Calculated properties

## amorphous phase of In-Ga-Zn-O with 1:1:4 cation stoichiometry, O atom (bonded to 1 In and 2 Zn; 3.53 Å from the defect) at an O vacancy (charge +2; the missing O was bonded to 1 In and 2 Zn; nearest metals Zn at 1.9 Å, Zn at 2.2 Å, Zn at 2.6 Å, In at 3.0 Å and In at 3.4 Å)
r²SCAN results
remark: not checked against measurements; a learned potential made the glass; without the cell's charged background, about 0.2 eV higher per unit of positive charge; with the core hole its sign may differ
initial-state O 1s core-level binding energy shift relative to the O average in the defect-free film: -0.41 eV
initial-state contribution to the O 1s binding energy shift, referenced to the same atom with no defect present: -0.16 eV

## SiCl3N(CH3)2 adsorbed on Si-terminated HfSi(210) (axes b < c < a)
optB88-vdW//rev-vdW-DF2 results
remark: the same calculation in rev-vdW-DF2 missed its lab check
adsorption energy, with more negative values meaning stronger binding: -1.03 eV
formation energy referenced to gas-phase CH4, NH3, SiH4, HCl and H2: -2.25 eV

## polar orthorhombic (Pca21) ZrO2 with La on 6.25% of the cation sites and compensating vacancies on 1.56% of the O sites, clamped to the polar phase's (111) plane at -3% biaxial strain, in its own lowest orientation, one quasi-random Zr30La2O63 cell
HSE06 on r²SCAN+rVV10 geometries results
remark: not checked against measurements
energy difference from the polar Pca2_1 film, E − E_film(Pca2_1): -1.5 meV per formula unit

## interstitial Fe in amorphous Al2O3, q = -1, average of the lowest-energy sites of the cells
r²SCAN results
remark: this method missed its lab check; a learned potential made the glass
shortest interatomic distance from Fe: 1.99 angstrom

## gas-phase dissociative ionization e⁻ + PdH(hfac) → Pd(hfac) + H⁺ + 2 e⁻, hfac: hexafluoroacetylacetonato
r²SCAN-D4//ωB97X-D3(BJ) results
remark: not checked against measurements
thermodynamic threshold energy at 0 K: 15.89 eV

## cubic Si [Fd-3m], Ti substituting for Si at an undissociated screw dislocation, Burgers vector 1/2⟨110⟩, line along ⟨110⟩, core structure: glide set, reconstructed with a double period, one defect per 15.4 Å of line
dielectric-dependent r²SCAN hybrid on r²SCAN geometries results
remark: the same calculation in r2SCAN missed its lab check
binding energy to the dislocation in charge state 0 (positive = attractive): 1.29 eV

## hexagonal SiC [P63mc], Be_Si at the Si core of the basal-plane 90° Shockley partial dislocation, 4H polytype, Burgers vector 1/3⟨1-100⟩, line along ⟨11-20⟩, glide plane (0001), core structure: glide set, with the double-period reconstruction, one defect per 12.3 Å of line
r²SCAN results
d_min(Be–X) in bulk, X = any neighboring atom, charge state -2: 1.90 angstrom
Lowdin charge of Be, bulk defect in charge state -2: 1.51 e

## (101)-twinned MnP-type NiSi with Ni replaced by Ru at the twin boundary, solute coverage 0.99 atoms/nm²
r²SCAN results
remark: not checked against measurements; a lower structure may exist; the solute's site lies off the boundary plane
segregation energy at the most favourable site relative to the corresponding bulk NiSi site, negative if bound: 0.12 eV

## ordered Hf0.5Zr0.5O2 [Pc], lanthanum–vacancy defect pair (La_Zr–V_O), on the O sublattice with 1 Hf and 2 Zr neighbours, average bond length 2.11 Å, total magnetization 1 μB for q = +2 and 0 μB for q = +1
HSE results
remark: from an extrapolated curve; such values missed their lab check
relaxation energy in charge state +2, from the equilibrium geometry of charge state +1: 1.05 eV
Huang–Rhys factor in charge state +2, starting from the geometry of charge state +1: 30

## SiO2(101) surface (α-cristobalite) bearing 4.9 OH/nm² as single silanols, reaction O-Fe(iPr-amd)* + HCOOH → O-Fe(O2CH)* + HiPr-amd (co-reactant's ligand exchange; following O-H* + Fe(iPr-amd)2 → O-Fe(iPr-amd)* + HiPr-amd; the grafted Fe is bonded to one O and one OH of the surface; iPr-amd = N,N'-diisopropylacetamidinato), lateral cell area of 1.63 nm²
HSE06-D3(BJ)//r²SCAN+rVV10 results
remark: not checked against measurements
E_ads before reaction (negative = bound): -0.72 eV
E(separated products) − E(separated reactants): 0.18 eV
best-site reaction energy including product desorption, from separated reactants to separated products (best of the sites found): -0.06 eV
reaction energy excluding product desorption (separated reactants to adsorbed products): -1.16 eV
desorption energy of the gaseous product: 1.34 eV

## the reaction HCOOH* → COOH* + H* on Rh(111) precovered with 2.5 Me-amd per nm², 1.57 nm² cell, Me-amd: N,N'-dimethylacetamidinate
harmonic transition-state theory on r²SCAN+rVV10//rev-vdW-DF2 results
remark: the same calculation in rev-vdW-DF2 missed its lab check on clean surfaces' barriers; the barrier may be too high, as the path starts above the reactants' lowest state; the slab's lower magnetic state isn't used
log10 kf(200 °C) in s⁻¹: 9.3
log10 kf(300 °C) in s⁻¹: 9.6
log10 kf(400 °C) in s⁻¹: 9.8
common logarithm of the rate constant of the back reaction in s⁻¹ per site, at 300 °C and unit coverages: 2.0

## isolated Ti adatom on Al(111) under 1.5% biaxial compressive strain
r²SCAN+rVV10 results
remark: not checked against measurements
hopping diffusion barrier E_hop along the lowest-barrier direction: 0.135 eV

## the gas-phase protolysis SiH2I2 + CH3SH → SiH2ISCH3 + HI
CCSD(T)//ωB97X-D3(BJ) results
remark: the same calculation in ωB97M-V missed its lab check on activation energies; part of the path wasn't followed, so the barrier may be higher; its basis overbinds saddles with such heavy atoms, so the barrier is probably too low
ΔH‡ (298 K, singlet path, vs. separated reactants): 72.6 kJ mol⁻¹

## β-Si3N4(0001) with 6.0 NH2 and 6.0 NH per nm², band of the O-C stretch of CH3 bonded to O (2 modes per cell) at the reacting site after the step N-H* + Si(nPr)(OMe)3 → N-Si(nPr)(OMe)2* + MeOH, 1.5 nm² cell
rev-vdW-DF2 results
remark: the product may have lower forms
mean bond length ⟨r⟩ of the stretching bonds: 1.428 angstrom

## gas-phase dissociation Co(CO)2(NO)(PMe3) → Co(CO)2(PMe3) + NO
B2GP-PLYP-D3(BJ)//ωB97X-D3(BJ) results
remark: not checked against measurements; spin-contaminated
0 K bond dissociation energy: 2.18 eV

## clean C54-TiSi2(001), surface Si atom (bonded to Si and 3 Ti, and to N of the adsorbate; 0.1 Å above the adsorbate-free surface's top heavy atom) beside intact adsorbed SiH2(NHtBu)2, areal coverage of 0.64 per square nanometer
r²SCAN on r²SCAN+rVV10 geometries results
remark: the thin slab distorts; the surface is metastable, as it has a lower form; at best metastable, as a reacted form is lower
net Bader charge of the silicon atom in the ground state: -0.07 e
final-state Bader charge of Si, including the core-hole charge: -0.66 e